- amorphous ternary oxide containing indium and gallium in a mole ratio of 1 to 2, Ga atom (bonded to 5 O; 2.87 Å from the defect) at an O vacancy holding one H (charge +1; as H on metal; the missing O was bonded to 3 Ga; nearest metals Ga at 1.9 Å, Ga at 2.3 Å, Ga at 2.7 Å, Ga at 2.9 Å and Ga at 2.9 Å): r2SCAN (remark: not checked against measurements; a learned potential made the glass; without the cell's charged background, about 0.2 eV higher per unit of positive charge; with the core hole its sign may differ) Ga 1s binding energy shift without final-state effects, relative to the Ga average in the defect-free film 0.28 eV, initial-state contribution to the Ga 1s binding energy shift, referenced to the same atom with no defect present -0.01 eV
- amorphous multicomponent oxide with In, Ga and Zn cations in a mole ratio of 1:4:1, Ga atom (bonded to 4 O; 3.28 Å from the defect) at interstitial H (charge +1; as a hydroxyl; nearest metals Ga at 2.2 Å, Zn at 2.4 Å, Ga at 2.7 Å, In at 2.8 Å and In at 2.9 Å): r2SCAN (remark: not checked against measurements; a learned potential made the glass; without the cell's charged background, about 0.2 eV higher per unit of positive charge; with the core hole its sign may differ) Ga 1s binding energy shift without final-state effects, relative to the Ga average in the defect-free film 0.21 eV, initial-state contribution to the Ga 1s binding energy shift, referenced to the same atom with no defect present 0.26 eV
- amorphous multicomponent oxide with In, Ga and Zn cations in a mole ratio of 3:1:1, Ga atom (bonded to 4 O; 3.86 Å from the defect) at an O vacancy (charge +2; the missing O was bonded to 2 In and 1 Ga; nearest metals Ga at 2.1 Å, In at 2.2 Å, In at 2.3 Å, In at 3.2 Å and Zn at 3.3 Å): r2SCAN (remark: not checked against measurements; a learned potential made the glass; includes a lasting rearrangement of the glass; without the cell's charged background, about 0.2 eV higher per unit of positive charge; with the core hole its sign may differ) Ga 1s binding energy shift without final-state effects, relative to the Ga average in the defect-free film 0.09 eV, initial-state contribution to the Ga 1s binding energy shift, referenced to the same atom with no defect present 0.12 eV
- amorphous multicomponent oxide with In, Ga and Zn cations in a mole ratio of 1:1:2, Ga atom (bonded to 4 O; 3.21 Å from the defect) at an O vacancy holding two H (charge +2; as one H on metal and a hydroxyl; the missing O was bonded to 1 Ga and 2 Zn; nearest metals Ga at 1.9 Å, Zn at 2.0 Å, Zn at 2.5 Å, Ga at 3.3 Å and Zn at 3.4 Å): r2SCAN (remark: not checked against measurements; a learned potential made the glass; without the cell's charged background, about 0.2 eV higher per unit of positive charge; with the core hole its sign may differ) Ga 1s binding energy shift without final-state effects, relative to the Ga average in the defect-free film 0.13 eV, initial-state contribution to the Ga 1s binding energy shift, referenced to the same atom with no defect present 0.14 eV
- amorphous Ga-Zn oxide (Ga:Zn = 2:1), Ga atom (bonded to 5 O; to 4 O without the defect; 3.95 Å from the defect) at an O vacancy (charge +2; the missing O was bonded to 2 Ga and 2 Zn; nearest metals Ga at 2.1 Å, Ga at 2.3 Å, Zn at 2.4 Å, Zn at 2.7 Å and Ga at 3.6 Å): r2SCAN (remark: not checked against measurements; a learned potential made the glass; without the cell's charged background, about 0.2 eV higher per unit of positive charge; with the core hole its sign may differ) Ga 1s binding energy shift without final-state effects, relative to the Ga average in the defect-free film 0.37 eV, initial-state contribution to the Ga 1s binding energy shift, referenced to the same atom with no defect present -0.20 eV
- amorphous In-Ga-Zn oxide (In:Ga:Zn = 1:1:4), Ga atom (bonded to 4 O; 3.07 Å from the defect) at an O vacancy holding two H (charge +2; as one H on metal and a hydroxyl; the missing O was bonded to 2 In and 2 Zn; nearest metals In at 1.9 Å, Zn at 2.1 Å, Zn at 2.2 Å, Ga at 3.1 Å and In at 3.2 Å): r2SCAN (remark: not checked against measurements; a learned potential made the glass; without the cell's charged background, about 0.2 eV higher per unit of positive charge; with the core hole its sign may differ) Ga 1s binding energy shift without final-state effects, relative to the Ga average in the defect-free film 0.11 eV, initial-state contribution to the Ga 1s binding energy shift, referenced to the same atom with no defect present 0.16 eV
- amorphous ternary oxide containing gallium and zinc in a mole ratio of 5 to 1, Ga atom (bonded to 4 O; 2.40 Å from the defect) at interstitial H (charge -1; as a hydroxyl; nearest metals Ga at 2.3 Å, Ga at 2.4 Å, Ga at 2.6 Å, Ga at 2.7 Å and Zn at 3.1 Å): r2SCAN (remark: not checked against measurements; a learned potential made the glass; metals trap two of the electrons; without the cell's charged background, about 0.2 eV higher per unit of positive charge; with the core hole its sign may differ) Ga 1s binding energy shift without final-state effects, relative to the Ga average in the defect-free film 0.03 eV, initial-state contribution to the Ga 1s binding energy shift, referenced to the same atom with no defect present 0.07 eV
- amorphous In-Ga oxide (In:Ga = 1:5), Ga atom (bonded to 4 O; 2.90 Å from the defect) at an O vacancy (charge +2; the missing O was bonded to 1 In and 2 Ga; nearest metals Ga at 2.2 Å, In at 2.3 Å, Ga at 2.7 Å, Ga at 2.9 Å and Ga at 3.3 Å): r2SCAN (remark: not checked against measurements; a learned potential made the glass; without the cell's charged background, about 0.2 eV higher per unit of positive charge; with the core hole its sign may differ) Ga 1s binding energy shift without final-state effects, relative to the Ga average in the defect-free film 0.05 eV, initial-state contribution to the Ga 1s binding energy shift, referenced to the same atom with no defect present 0.27 eV
- amorphous In-Ga oxide (In:Ga = 2:1), Ga atom (bonded to 5 O; to 4 O without the defect; 3.45 Å from the defect) at interstitial H (charge -1; as H on metal; nearest metals Ga at 1.6 Å, In at 2.1 Å, In at 2.6 Å, In at 3.2 Å and In at 3.5 Å): r2SCAN (remark: not checked against measurements; a learned potential made the glass; usually not the lowest form at this charge; without the cell's charged background, about 0.2 eV higher per unit of positive charge; with the core hole its sign may differ) Ga 1s binding energy shift without final-state effects, relative to the Ga average in the defect-free film -0.37 eV, initial-state contribution to the Ga 1s binding energy shift, referenced to the same atom with no defect present -0.19 eV
- amorphous Ga-Zn oxide (Ga:Zn = 1:1), Ga atom (bonded to 4 O; 3.02 Å from the defect) at interstitial H (charge +1; as a hydroxyl; nearest metals Zn at 2.4 Å, Zn at 2.4 Å, Zn at 2.4 Å, Zn at 2.7 Å and Ga at 2.7 Å): r2SCAN (remark: not checked against measurements; a learned potential made the glass; without the cell's charged background, about 0.2 eV higher per unit of positive charge; with the core hole its sign may differ) Ga 1s binding energy shift without final-state effects, relative to the Ga average in the defect-free film 0.14 eV, initial-state contribution to the Ga 1s binding energy shift, referenced to the same atom with no defect present 0.02 eV
- amorphous multicomponent oxide with In, Ga and Zn cations in a mole ratio of 4:1:1, Ga atom (bonded to 4 O; 2.99 Å from the defect) at an O vacancy holding two H (charge +2; as one H on metal and a hydroxyl; the missing O was bonded to 4 In; nearest metals In at 2.1 Å, In at 2.3 Å, In at 2.5 Å, In at 2.6 Å and Ga at 3.3 Å): r2SCAN (remark: not checked against measurements; a learned potential made the glass; without the cell's charged background, about 0.2 eV higher per unit of positive charge; with the core hole its sign may differ) Ga 1s binding energy shift without final-state effects, relative to the Ga average in the defect-free film -0.06 eV, initial-state contribution to the Ga 1s binding energy shift, referenced to the same atom with no defect present 0.07 eV
- amorphous InGaZnO₄ quenched at 3 K/ps, Ga atom (with a share of the trapped electrons; neighbours O at 1.94, 1.98, 2.07 and 2.25 Å; nearest metal Zn at 2.53 Å; 1.91 Å from the defect) at an O vacancy holding one H (charge -1; as H on metal; the missing O was bonded to 1 In, 1 Ga and 2 Zn; nearest metals Zn at 1.3 Å, Ga at 1.9 Å, Zn at 1.9 Å, In at 2.6 Å and Ga at 3.2 Å): r2SCAN (remark: not checked against measurements; a learned potential made the glass; it may ionize in a larger cell; metals trap two of the electrons, and in HSE06 such forms are almost never as stable as charge +1; without the cell's charged background, about 0.2 eV higher per unit of positive charge; with the core hole its sign may differ) Ga 1s binding energy shift without final-state effects, relative to the Ga average in the defect-free film 0.09 eV, initial-state contribution to the Ga 1s binding energy shift, referenced to the same atom with no defect present -0.14 eV
- amorphous Ga2O3, Ga atom (bonded to 4 O; 3.49 Å from the defect) at interstitial H (charge +1; as a hydroxyl; nearest metals Ga at 2.4 Å, Ga at 2.4 Å, Ga at 2.6 Å, Ga at 2.7 Å and Ga at 3.4 Å): r2SCAN (remark: not checked against measurements; a learned potential made the glass; without the cell's charged background, about 0.2 eV higher per unit of positive charge; with the core hole its sign may differ) Ga 1s binding energy shift without final-state effects, relative to the Ga average in the defect-free film -0.03 eV, initial-state contribution to the Ga 1s binding energy shift, referenced to the same atom with no defect present 0.04 eV
- amorphous multicomponent oxide with In, Ga and Zn cations in a mole ratio of 2:1:3, Ga atom (bonded to 4 O; 3.38 Å from the defect) at an O vacancy with one H 2.2 Å away (charge -1; as H on metal; the missing O was bonded to 1 Ga and 2 Zn; the metals nearest to the vacant site are In at 1.6 Å, In at 1.8 Å, Ga at 2.5 Å, Zn at 2.6 Å and Zn at 3.2 Å): r2SCAN (remark: not checked against measurements; a learned potential made the glass; the structure isn't a minimum in HSE06; metals trap two of the electrons, and in HSE06 such forms are almost never as stable as charge +1; includes a lasting rearrangement of the glass; without the cell's charged background, about 0.2 eV higher per unit of positive charge; with the core hole its sign may differ) Ga 1s binding energy shift without final-state effects, relative to the Ga average in the defect-free film 0.02 eV, initial-state contribution to the Ga 1s binding energy shift, referenced to the same atom with no defect present 0.19 eV
- amorphous ternary oxide containing gallium and zinc in a mole ratio of 1 to 2, Ga atom (bonded to 4 O; 3.85 Å from the defect) at an O vacancy holding one H (charge -1; as H on metal; the missing O was bonded to 1 Ga and 2 Zn; nearest metals Zn at 1.4 Å, Ga at 1.6 Å, Zn at 2.3 Å, Zn at 3.2 Å and Zn at 3.3 Å): r2SCAN (remark: not checked against measurements; a learned potential made the glass; metals trap two of the electrons, and in HSE06 such forms are almost never as stable as charge +1; without the cell's charged background, about 0.2 eV higher per unit of positive charge; with the core hole its sign may differ) Ga 1s binding energy shift without final-state effects, relative to the Ga average in the defect-free film -0.51 eV, initial-state contribution to the Ga 1s binding energy shift, referenced to the same atom with no defect present 0.04 eV
- amorphous ternary oxide containing indium and gallium in a mole ratio of 1 to 1, Ga atom (bonded to 4 O; 3.51 Å from the defect) at an O vacancy holding two H (charge +2; as one H on metal and a hydroxyl; the missing O was bonded to 3 Ga; nearest metals Ga at 1.9 Å, Ga at 2.0 Å, Ga at 2.4 Å, In at 3.3 Å and Ga at 3.3 Å): r2SCAN (remark: not checked against measurements; a learned potential made the glass; without the cell's charged background, about 0.2 eV higher per unit of positive charge; with the core hole its sign may differ) Ga 1s binding energy shift without final-state effects, relative to the Ga average in the defect-free film 0.23 eV, initial-state contribution to the Ga 1s binding energy shift, referenced to the same atom with no defect present -0.09 eV
- amorphous multicomponent oxide with In, Ga and Zn cations in a mole ratio of 2:3:1, Ga atom (with a share of the trapped electrons; neighbours O at 1.84, 1.96 and 2.15 Å; nearest metal In at 2.84 Å; 1.49 Å from the defect) at an O vacancy (charge 0; the missing O was bonded to 1 In and 2 Ga; nearest metals Ga at 1.5 Å, In at 1.9 Å, Ga at 2.4 Å, Ga at 3.3 Å and Ga at 3.7 Å): r2SCAN (remark: not checked against measurements; a learned potential made the glass; with the core hole its sign may differ) Ga 1s binding energy shift without final-state effects, relative to the Ga average in the defect-free film -0.01 eV, initial-state contribution to the Ga 1s binding energy shift, referenced to the same atom with no defect present 0.06 eV
- amorphous In-Ga-Zn oxide (In:Ga:Zn = 3:2:1), Ga atom (bonded to 4 O; 3.89 Å from the defect) at an O vacancy (charge 0; the missing O was bonded to 1 In, 1 Ga and 2 Zn; nearest metals In at 1.7 Å, Zn at 1.9 Å, Zn at 2.2 Å, Ga at 2.6 Å and In at 3.6 Å): r2SCAN (remark: not checked against measurements; a learned potential made the glass; includes a lasting rearrangement of the glass; with the core hole its sign may differ) Ga 1s binding energy shift without final-state effects, relative to the Ga average in the defect-free film -0.23 eV, initial-state contribution to the Ga 1s binding energy shift, referenced to the same atom with no defect present -0.04 eV
- amorphous In-Ga-Zn oxide (In:Ga:Zn = 1:2:1), Ga atom (bonded to 4 O; to 5 O without the defect; 2.51 Å from the defect) at an O vacancy holding one H (charge -1; as H on metal; the missing O was bonded to 2 In, 1 Ga and 1 Zn; nearest metals Zn at 1.9 Å, In at 2.3 Å, In at 2.3 Å, Ga at 2.5 Å and In at 3.4 Å): r2SCAN (remark: not checked against measurements; a learned potential made the glass; it may ionize in a larger cell; metals trap two of the electrons, and in HSE06 such forms are almost never as stable as charge +1; without the cell's charged background, about 0.2 eV higher per unit of positive charge; with the core hole its sign may differ) Ga 1s binding energy shift without final-state effects, relative to the Ga average in the defect-free film -0.34 eV, initial-state contribution to the Ga 1s binding energy shift, referenced to the same atom with no defect present -0.16 eV
- amorphous multicomponent oxide with In, Ga and Zn cations in a mole ratio of 1:3:2, Ga atom (bonded to 4 O; 2.08 Å from the defect) at an O vacancy (charge +2; the missing O was bonded to 3 Ga; nearest metals Ga at 1.9 Å, Ga at 2.1 Å, Ga at 2.4 Å, Ga at 3.3 Å and Ga at 3.3 Å): r2SCAN (remark: not checked against measurements; a learned potential made the glass; includes a lasting rearrangement of the glass; without the cell's charged background, about 0.2 eV higher per unit of positive charge; with the core hole its sign may differ) Ga 1s binding energy shift without final-state effects, relative to the Ga average in the defect-free film -0.11 eV, initial-state contribution to the Ga 1s binding energy shift, referenced to the same atom with no defect present -0.09 eV
- amorphous multicomponent oxide with In, Ga and Zn cations in a mole ratio of 5:1:6, Ga atom (bonded to 4 O; 2.67 Å from the defect) at interstitial H (charge +1; as a hydroxyl; nearest metals Zn at 2.4 Å, Zn at 2.4 Å, In at 2.6 Å, Ga at 2.7 Å and In at 2.9 Å): r2SCAN (remark: not checked against measurements; a learned potential made the glass; without the cell's charged background, about 0.2 eV higher per unit of positive charge; with the core hole its sign may differ) Ga 1s binding energy shift without final-state effects, relative to the Ga average in the defect-free film 0.14 eV, initial-state contribution to the Ga 1s binding energy shift, referenced to the same atom with no defect present 0.17 eV
- amorphous In-Ga-Zn oxide (In:Ga:Zn = 3:1:2), Ga atom (bonded to 4 O; 3.43 Å from the defect) at interstitial H (charge +1; as a hydroxyl; nearest metals Zn at 2.3 Å, Zn at 2.5 Å, Zn at 2.8 Å, Ga at 3.1 Å and Zn at 3.1 Å): r2SCAN (remark: not checked against measurements; a learned potential made the glass; without the cell's charged background, about 0.2 eV higher per unit of positive charge; with the core hole its sign may differ) Ga 1s binding energy shift without final-state effects, relative to the Ga average in the defect-free film -0.25 eV, initial-state contribution to the Ga 1s binding energy shift, referenced to the same atom with no defect present -0.06 eV
- amorphous In-Ga oxide (In:Ga = 3:1), Ga atom (bonded to 4 O; 3.52 Å from the defect) at an O vacancy holding two H (charge +2; as one H on metal and a hydroxyl; the missing O was bonded to 2 In and 2 Ga; nearest metals Ga at 1.8 Å, In at 2.4 Å, Ga at 2.4 Å, In at 2.4 Å and Ga at 3.4 Å): r2SCAN (remark: not checked against measurements; a learned potential made the glass; without the cell's charged background, about 0.2 eV higher per unit of positive charge; with the core hole its sign may differ) Ga 1s binding energy shift without final-state effects, relative to the Ga average in the defect-free film 0.20 eV, initial-state contribution to the Ga 1s binding energy shift, referenced to the same atom with no defect present 0.27 eV
- amorphous multicomponent oxide with In, Ga and Zn cations in a mole ratio of 1:3:6, Ga atom (bonded to 5 O; to 4 O without the defect; 2.35 Å from the defect) at an O vacancy (charge +2; the missing O was bonded to 1 Ga and 3 Zn; nearest metals Zn at 1.7 Å, Ga at 2.3 Å, Ga at 2.6 Å, Zn at 2.8 Å and Zn at 2.8 Å): r2SCAN (remark: not checked against measurements; a learned potential made the glass; includes a lasting rearrangement of the glass; without the cell's charged background, about 0.2 eV higher per unit of positive charge; with the core hole its sign may differ) Ga 1s binding energy shift without final-state effects, relative to the Ga average in the defect-free film -0.11 eV, initial-state contribution to the Ga 1s binding energy shift, referenced to the same atom with no defect present -0.18 eV
- amorphous multicomponent oxide with In, Ga and Zn cations in a mole ratio of 10:1:1, Ga atom (bonded to 5 O; 2.38 Å from the defect) at interstitial H (charge +1; as a hydroxyl; nearest metals Ga at 2.4 Å, In at 2.6 Å, In at 2.8 Å, In at 2.9 Å and Zn at 3.2 Å): r2SCAN (remark: not checked against measurements; a learned potential made the glass; includes a lasting rearrangement of the glass; without the cell's charged background, about 0.2 eV higher per unit of positive charge; with the core hole its sign may differ) Ga 1s binding energy shift without final-state effects, relative to the Ga average in the defect-free film 0.21 eV, initial-state contribution to the Ga 1s binding energy shift, referenced to the same atom with no defect present 0.16 eV